First-principles data

Compound & Symmetry & Case & Theory & Remark & Result \\
\hline
amorphous In-Ga-Zn oxide (In:Ga:Zn = 2:1:2) & - & Zn atom (bonded to 5 O at 1.96 to 2.29 Å), defect-free, quenched sample 1 & HSE06 on r2SCAN geometries & such values missed their lab check; a learned potential made the glass & quadrupole coupling C_Q of ⁶⁷Zn -26.3 MHz \\
gaseous W(NH2)3 & - & name: triamidotungsten & ωB97M-V//ωB97X-D3(BJ) & not checked against measurements; a ground state's spin is unsure & adiabatic ionization energy 6.24 eV \\
bare iridium(111) & - & reaction MoO2Cl2 → MoO2Cl* + Cl*, surface cell area 1.02 nm², p = 10 Pa & transition-state theory on r2SCAN+rVV10 & this method missed its lab check on sticking probabilities; a higher saddle may lie on the way; the adsorbed molecule has a nearly broken bond & log10 of the forward rate per site in s⁻¹, ignoring the reverse reaction (250 °C) 4.2 \\
α-quartz silicon dioxide & P3221 & Mg substituting for Si complexed with N substituting for O, charge -1, spin 1, about C1 symmetry, nucleus: O with 2 Si at 1.60 to 1.61 Å, 2.7 Å from the atom with the most spin & DFT-HSE06 & - & net p spin on the atom (in its PAW sphere) 0.018 electrons \\
amorphous Si3N4 with 4.3 NH2 and 4.3 NH per nm² & - & reaction N-H* + Ru(tmm)(CO)3 → N-Ru(CO)3(tmm·H)* (Ru(tmm)(CO)3 = tricarbonyl(trimethylenemethane)ruthenium) at a full inhibitor layer of acetylacetone (enol) (bound by Hacac + NH2* → C5H7O2* + NH3; 3.4 per nm²), less one molecule per cell,, 1.16 nm² cell, gas at 10 Pa & transition-state theory on r2SCAN+rVV10 & not checked against measurements; its edge-sharing tetrahedra may be unusually reactive; one patch of a glass that a learned potential made; the slab has a lower form; with estimated vibrations & log10 of the prefactor of the reaction from the adsorbed state in s⁻¹ (250 °C) 13.2; log10 of the rate constant of the reaction from the adsorbed state in s⁻¹ (250 °C) -13.1 \\
Lu adatom on the Lu-terminated C15 Al2Lu(100) surface & - & lowest-energy termination, no surface reconstruction & DFT-PBEsol & the same calculation in r2SCAN missed its lab check on pure metals' adatoms; its lowest form is Lu on Al's site plus Al adatom; this ideal face wouldn't be stable in equilibrium & migration barrier (along the slower of two perpendicular surface axes) 1.34 eV; activation energy of diffusion, formation plus migration (along the slower of two perpendicular surface axes, stoichiometric crystal at 300 °C) 1.87 eV; migration barrier counted from the lowest metastable state on its path (along the slower of two perpendicular surface axes) 0.96 eV; migration barrier (along the faster of two perpendicular surface axes) 0.99 eV; activation energy of diffusion, formation plus migration (along the faster of two perpendicular surface axes, stoichiometric crystal at 300 °C) 1.52 eV; migration barrier counted from the lowest metastable state on its path (along the faster of two perpendicular surface axes) 0.61 eV \\
Co & P63/mmc & under a constant hydrostatic pressure of 4 GPa, in tension along [2-1-10], other stresses relaxed, stress and strain counted from the hydrostatic state & DFT-PBEsol & - & magnetic moment (per 2-atom cell, at 8.4% tensile strain) 3.19 μB; magnetic moment (per 2-atom cell, at 10% tensile strain) 3.21 μB \\
Pca2_1 ZrO2 (010) slab in vacuum (6 cation layers) & - & polar axis along c, 2 H2O adsorbed on each surface per 27 Å² cell & PBEsol on r2SCAN+rVV10 geometries & not checked against measurements & energy relative to the bulk monoclinic (P21/c) phase and free H2O at 0 K 3.7 meV per cation; energy of the crystal that it was cut from relative to the bulk monoclinic (P21/c) phase 52.3 meV per cation \\
the reaction Ti(N(CH3)2)4* → Ti(N(CH3)2)3* + N(CH3)2* on Si-terminated TiSi(210) (axes b < c < a) & - & - & optB88-vdW//rev-vdW-DF2 & the same calculation in rev-vdW-DF2 missed its lab check; the barrier may be too low, as DFT didn't follow the whole path; the top lies below the separated reactants or products & activation barrier from the adsorbed reactant -0.02 eV; energy of the transition state relative to the gas-phase reactant -2.08 eV \\
breakdown of H2 already adsorbed on mixed hafnium/nitrogen-terminated HfN(100) into 2 adsorbed hydrogen atoms & - & - & r2SCAN+rVV10//rev-vdW-DF2 & the same calculation in rev-vdW-DF2 missed its lab check; the program warned about an electronic state & activation barrier from the adsorbed reactant 0.45 eV; energy of the transition state relative to the gas-phase reactant 0.23 eV \\
gaseous IrCp(CO)(CNMe) & - & name: carbonyl(cyclopentadienyl)(methyl isocyanide)iridium & r2SCAN-D4//ωB97X-D3(BJ) & not checked against measurements & vertical ionization energy 6.70 eV; adiabatic ionization energy 6.60 eV \\
gas-phase reaction Co(MeCp)2 + H2O → Co(MeCp)(OH) + MeCpH & - & - & PBE0-D3(BJ) & not checked against measurements; a ground state's spin is unsure; the products need a change of spin; the barrier from the reactants' complex may be much higher & activation enthalpy at 298 K (one step, from separated reactants) 104.0 kJ/mol; activation entropy at 298 K and 1 bar (one step, from separated reactants) -141 J/(mol K) \\
SiGe (F-43m) with N on 6.25% of the Ge sites (1.5×10²¹ cm⁻³) & - & ordered alloy, periodic array of neutral dopants, at the undoped r2SCAN lattice, site symmetry 3m, no spin-orbit coupling & TASK on r2SCAN geometries & not checked against measurements; another form is close in energy, and other methods may prefer it & calculated mean energy of the minority-spin impurity band in the gap (above the valence band edge) 1.11 eV; calculated bottom of the minority-spin impurity band in the gap (above the valence band edge) 0.67 eV; calculated top of the minority-spin impurity band in the gap (above the valence band edge) 1.31 eV; filling of the minority-spin impurity band in the gap 0.0 %; share on N of the minority-spin impurity band in the gap 11 %; share on N's neighbors of the minority-spin impurity band in the gap 32 % \\
AlCl3 on the bare (111) surface of bixbyite In2O3 & - & non-dissociative adsorption, θ = 0.56 nm⁻² & HSE06-D3//r2SCAN+rVV10 & not checked against measurements; counts from the monomer, though the vapour can be largely dimers & adsorption energy (negative if bound) -3.51 eV \\
a-InGaZnO4 (cooling rate 270 K/ps) & - & Zn atom (bonded to 4 O; 3.82 Å from the defect) at interstitial H (charge +1; as a hydroxyl; nearest metals Ga at 2.3 Å, Zn at 2.5 Å, Zn at 2.6 Å, Ga at 2.6 Å and Zn at 2.8 Å) & HSE06 on r2SCAN geometries & such values missed their lab check; a learned potential made the glass; includes a lasting rearrangement of the glass; the sign means little, as η is near 1 & quadrupole coupling C_Q of ⁶⁷Zn -24.2 MHz \\
amorphous HfO2 surface with an OH density of 6.7 nm⁻² & - & reaction PhPO3H2 → C6H6O3P* + H* (by O-H scission; PhPO3H2 = phenylphosphonic acid), supercell area of 1.19 nm² & HSE06-D3(BJ)//r2SCAN+rVV10 & not checked against measurements; one patch of a glass that a learned potential made & reaction energy (from the separated reactants to the adsorbed products) -2.70 eV \\
the reaction MoO2Cl2* → MoO2Cl* + Cl* on Mo(110) precovered with 10.7 Si per nm² & - & 1.12 nm² cell & rev-vdW-DF2 & - & Mo-Cl distance in the transition state (breaking bond) 3.19 Å; magnitude of the transition state's imaginary frequency (rigid slab) 46 cm-1; net Bader charge on the adsorbate in the transition state -1.51 e; zero-point correction to the forward barrier -0.01 eV \\
amorphous In-Ga oxide (In:Ga = 1:1) & - & O atom (neighbours In at 2.17 Å (which has 5 O), In at 2.18 Å (4 O), In at 2.25 Å (6 O), In at 2.51 Å (6 O); 2.57 Å from the defect) at an O vacancy holding one H (charge +1; as H on metal; the missing O was bonded to 3 In; nearest metals In at 2.0 Å, In at 2.1 Å, In at 2.5 Å, Ga at 3.2 Å and In at 3.5 Å) & HSE06 on r2SCAN geometries & such values missed their lab check; a learned potential made the glass & quadrupole coupling C_Q of ¹⁷O 3.16 MHz; field-gradient asymmetry η 0.70 \\
gaseous SnMe(OMe)2 & - & name: dimethoxo(methyl)tin & r2SCAN-D4//ωB97X-D3(BJ) & not checked against measurements & vertical ionization energy 7.75 eV; adiabatic ionization energy 7.09 eV; vertical electron affinity 1.60 eV; adiabatic electron affinity 2.31 eV; anion vertical detachment energy 2.71 eV \\
gas-phase dissociative electron attachment e⁻ + nHexNH2 → CH3CH2CH2CH2CH2 + CH2NH2⁻ & - & parent molecule: hexylamine & CCSD(T)//ωB97X-D3(BJ) & not checked against measurements & thermochemical threshold energy at 0 K 3.99 eV \\
otherwise chlorine-covered, 2×1-reconstructed (001) surface of silicon & - & reaction SiF4(g) → SiF3* + F* (dissociative adsorption) at the two atoms of one dimer (bare Si and bare Si), simulation cell of area 2.36 nm² & transition-state theory on r2SCAN+rVV10 & this method missed its lab check on barriers & log10 of the rate constant of crossing the barrier in s⁻¹ (from the adsorbed state, 800 °C) 9.4 \\
gaseous CClBrI⁺ & - & singlet, cation of: bromochloroiodomethyl radical & ωB97X-D3(BJ) & - & C-Cl distance 1.643 Å; C-Br distance 1.804 Å; C-I distance 2.001 Å; Br-C-Cl angle 119 degrees; Br-C-I angle 121 degrees; Cl-C-I angle 120 degrees \\
Al(111) surface carrying 7.3 adsorbed oxygen atoms per nm², with no termination before adsorption & - & reaction O(g) → O(surface), cell area 0.83 nm² & rev-vdW-DF2//r2SCAN+rVV10 & r2SCAN+rVV10 missed its lab check & mean reaction energy (from zero up to this coverage) -7.76 eV \\
the gas-phase dissociation W(CO)5(NH3)⁺ → W(CO)4(NH3) + CO⁺ & - & - & ωB97M-V//ωB97X-D3(BJ) & not checked against measurements; far from the other functionals & dissociation energy at 0 K 8.77 eV \\
vanadium on Zr's site in free-standing monolayer 1T-ZrSe2 & - & - & DFT-HSE06 & the spin is unsure; a carrier spreads over the cell; such sites, shapes and spins missed their lab check & net spin moment (charge 0) 3 μB \\
free pair of neutral argon and niobium atoms & - & lowest electronic state identified & scalar-relativistic r2SCAN & - & energy of the next electron configuration found above the lowest (0.25 Å apart) 0.23 eV; energy of the next electron configuration found above the lowest (0.3 Å apart) 0.26 eV; energy of the next electron configuration found above the lowest (0.35 Å apart) 0.88 eV; energy of the next electron configuration found above the lowest (0.4 Å apart) 0.30 eV; energy of the next electron configuration found above the lowest (0.45 Å apart) 0.30 eV; energy of the next electron configuration found above the lowest (0.5 Å apart) 0.12 eV \\
gas-phase reaction [BaH2]2 → 2 BaH2 & - & - & ωB97M(2)//PBE0-D3(BJ) & not checked against measurements & dissociation enthalpy at 298 K 233.8 kJ/mol \\
wurtzite ZnO with La on 8.33% of the cation sites and compensating vacancies on 4.17% of the cation sites & - & stress-free, one quasi-random Zn42La4O48 cell & r2SCAN+rVV10 & - & volume per cation site 24.09 Å³; c/a ratio 1.631; mean internal parameter u 0.3716 \\
[Sc(OH)2(H2O)4]+ in water & - & octahedral, S = 0 & ωB97M-V/SMD//B3LYP-D4 with no outer waters & a structure keeps a stray imaginary mode & HOMO energy -10.821 eV; LUMO energy (may be a diffuse state) 0.412 eV; continuum solvation energy -425.8 kJ/mol; dipole moment (about the center of mass) 16.41 D \\
the reaction SiClI3* → SiI3* + Cl* on Si-terminated TaSi2(10-12) & - & - & RPBE//rev-vdW-DF2 & the path may rise further; only an estimate, as no saddle converged; further bonds break past the saddle; the reactant is unbound in this method, so this means little & activation barrier from the adsorbed reactant 0.29 eV \\
single Sr atom inserted into an amorphous SiN:H network with 20 at.% H & - & ensemble mean over amorphous models, lowest-energy site in each & PBEsol on r2SCAN geometries & not checked against measurements; the glass is a bond-switching model; the guest binds to a flaw of the glass in some cells; a charge between them is left out, as it didn't stay on the guest & transition level above valence band (+2/0) 1.58 eV \\
intermediate of the gas-phase ligand exchange ScCp3 + AlH3 → ScHCp2 + AlH2Cp & - & S = 0, new bonds formed and old bonds not yet broken & ωB97X-D3(BJ) & - & Sc-C distance (bond that the reaction breaks) 2.56 Å; Sc-C Mayer bond order (bond that the reaction breaks) 0.51; Al-H distance (bond that the reaction breaks) 1.65 Å; Al-H Mayer bond order (bond that the reaction breaks) 0.52; Sc-H distance (bond that the reaction forms) 1.94 Å; Sc-H Mayer bond order (bond that the reaction forms) 0.45 \\